Computed values

Crystal, Symmetry, System, Functional, Remark, Result
Sc2Pt2Ga, Immm, "(100) surface, 8.5 Å film", mBEEF, -, work function Φ 4.26 eV
(100) Al4GaAs2Sb3 surface, "I-4m2, #119", 6.3 Å thick film, HSE06, -, mean nearest-neighbour distance 2.557 Å; separation of the film's two opposite outermost atomic planes 4.861 Å; shortest interatomic distance 2.451 Å
(010) GaSr2SbP surface, "P21/m, #11", 6.6 Å thick film, r2SCAN+SOC, doubtful: it includes the strain energy of another functional's geometry, surface energy σ 0.60 J/m^2
Mg3Y3IrZn2 intermetallic, "P-62m, #189", "(10-10)-oriented surface, 18.5 Å thick film", r2SCAN+SOC, doubtful: it includes the strain energy of another functional's geometry, surface energy σ 1.14 J/m^2
ordered Hf0.5Ti0.5O2, "Pnc2, #30", "neutral vacant Hf site, supercell size: 24 atoms", vdW-DF, -, net spin magnetisation per cell 4 μB; largest on-site spin moment 0.664 μB
Hg4CdS2Se3, "I-4m2, #119", -, PET-OMat-S (machine-learned potential), -, second-order elastic constant C44 22.69 GPa; Hill-averaged Poisson ratio 0.346; vL (polycrystal) 3.049 km s⁻¹; S-wave velocity of the polycrystalline material 1.479 km s⁻¹; Debye temperature ΘD from the average sound velocity 160.9 K
Sn5Ge3Si4, "P1, #1", "neutral vacant Ge site (next to 1 Ge, 2 Si and 1 Sn), 24-atom supercell, referenced to the pure elements", PET-OMAD-S (machine-learned potential), -, formation energy E_f 1.34 eV
GdLa2O3 (gadolinium lanthanum oxide), "P-3m1, #164", -, HSEsol, -, calculated bandgap energy 0.00 eV
AgP2VS6, -, ultrathin sheet, HSE06, not the ground state, unit cell dimension a 6.037 Å; cell length b 10.63 Å; out-of-plane distance between the outermost atoms 3.688 Å
YRhPdZn, F-43m, "(110) surface, 11.4 Å film", optB86b-vdW, doubtful: it includes the strain energy of another functional's geometry, surface energy σ 1.35 J/m^2
Nb2Ni3Si (niobium nickel silicide), "P63/mmc, #194", -, PBEsol, -, volume per atom 12.7 Å³ per atom
Co10NiCu intermetallic, "P3m1, #156", -, SevenNet-0 (machine-learned potential), -, enthalpy of formation 0.02 eV atom⁻¹
V2IrC (vanadium iridium carbide), "P63/mmc, #194", -, PET-OMat-S (machine-learned potential), without LO-TO splitting, top zone-centre optical mode 722 cm⁻¹
chalcopyrite AlAgSe2, -, "substitutional vanadium on the Ag site, dopant: V, 25%", r2SCAN, -, unit cell dimension a 6.042 Å; lattice parameter c 10.71 Å; average distance from the dopant site to its 4 nearest neighbors 2.598 Å; volumetric strain based on volume per atom -0.729 %
Mo3S2Se4, "Cm, #8", "ultrathin sheet, number of layers: 2", r2SCAN+D3(BJ), -, mean nearest-neighbour distance 2.456 Å; out-of-plane distance between the outermost atoms 9.784 Å; average interlayer spacing 6.404 Å
Sc4Ru3Co, I4/mmm, -, PBEsol, -, enthalpy of formation -0.47 eV atom⁻¹
K2Mg2CuAgSe4, P-1, -, PBEsol, -, calculated bandgap energy 2.02 eV
CdSnO3 (cadmium tin oxide), "Pnma, #62", "(100)-oriented surface, 11.2 Å thick film", WC, -, valence band maximum below the vacuum level 6.39 eV
RhPt2Zn4 intermetallic, "I4/mmm, #139", -, r2SCAN, -, unit cell dimension a 5.808 Å; lattice parameter c 6.319 Å
CaYNi2As2 (calcium yttrium nickel arsenide), "P-3m1, #164", "neutral vacant Ca site, supercell size: 24 atoms", PBEsol, -, density of electronic states g(E) within roughly 0.4 eV on either side of the Fermi level 0.711 states/eV per atom
TiHf2Zr3GeSi2, "Amm2, #38", -, MS-B86bl, doubtful: it includes the strain energy of another functional's geometry, ΔH_mix relative to Zr3Ti3GeSi2 (P-62m) and Zr3Hf3GeSi2 (P-62m) 4.538 meV atom⁻¹
Hf3Mn2Pd intermetallic, "P4/mmm, #123", "(110)-oriented surface, 9.0 Å thick film", r2SCAN+rVV10, -, density of electronic states g(E) within roughly 0.2 eV on either side of the Fermi level 0.712 states/eV per atom; spin polarisation in the vicinity of the Fermi level -10.26 %
Sc3MoN4 (scandium molybdenum nitride), "P2/c, #13", -, r2SCAN, -, unit cell dimension a 5.451 Å; cell length b 6.273 Å; lattice parameter c 5.358 Å
RuRh4 intermetallic, "R-3m, #166", "(10-11)-oriented surface, 4.6 Å thick film", r2SCAN, -, work function Φ 5.04 eV